First-principles data

[r2SCAN] a-InGaZnO4, O atom (bonded to 2 In and 2 Zn; 3.42 Å from the defect) at an O vacancy holding one H (charge +1; as H on metal; the missing O was bonded to 2 In and 1 Ga; nearest metals Ga at 1.9 Å, In at 2.1 Å, In at 2.7 Å, In at 3.5 Å and In at 3.6 Å) (remark: not checked against measurements; a learned potential made the glass; without the cell's charged background, about 0.2 eV higher per unit of positive charge; with the core hole its sign may differ): initial-state oxygen 1s core-electron binding energy minus its mean value in the film without defects = 0.54 eV, ΔEB(O 1s, initial state) with respect to the same site in the defect-free cell = 0.14 eV